First-principles data

trigonal Hf$_{3}$PtS$_{8}$ (space group P$\bar{3}$m1)
functional: r2SCAN+D3(BJ)
a: 3.597 Å
cell length c: 22.80 Å
mass per unit volume: 6.414 g cm⁻³
⟨d$_{NN}$⟩: 2.496 Å

GeHfO3 (space group Pm-3m), at 3 GPa
functional: HSE06
effective mass of electrons: 0.30 m0

trigonal CuSbF$_{6}$ (space group P3m1)
functional: SevenNet-0 (machine-learned potential)
average volume per atom: 18 Å³ per atom

monoclinic Ge$_{3}$As$_{2}$Sb (space group C2/m), +3% (001) biaxial strain
functional: r2SCAN+D3(BJ)
average volume per atom: 26 Å³ per atom

trigonal Pt$_{3}$Ir$_{2}$Co$_{5}$ (space group P3m1)
functional: PET-OMat-S (machine-learned potential)
average volume per atom: 13 Å³ per atom

rhombohedral CuSbSeTe (space group R$\bar{3}$m)
functional: rev-vdW-DF2
hole effective mass (harmonic mean over directions): 0.424 m0

CsRbAg6Te4 (space group C2/m)
functional: r²SCAN
hole effective mass (harmonic mean over directions): 0.546 m0

trigonal Pt$_{2}$NiSi$_{2}$ (space group P3m1)
functional: GAM
density of electronic states g(E) within roughly 0.2 eV on either side of the Fermi level: 0.671 states/eV per atom

Ag4SnSb (space group P4mm)
functional: PBEsol
K$_{0}$: 89 GPa

Pt3AgIn2 (space group P4/mmm)
functional: PBEsol
single-crystal elastic constant C33: 205.7 GPa
single-crystal elastic constant C44: 61.46 GPa
Poisson's ratio (Hill): 0.403
longitudinal wave velocity of the polycrystalline aggregate: 3.806 km s⁻¹
transverse acoustic velocity v$_{T}$ in polycrystalline form: 1.536 km s⁻¹
θ$_{D}$^el: 202.3 K

cubic RhBiS (space group P2$_{1}$3), under 3 GPa pressure
functional: PBEsol
hole effective mass (harmonic mean over directions): 0.362 m0

triclinic Ag$_{2}$Zn$_{2}$AlGaSe$_{6}$ (space group P1), -3% [010] uniaxial strain
functional: PBEsol
remark: doubtful: the gap is so narrow that the bands may be inverted
hole effective mass (harmonic mean over directions): 0.781 m0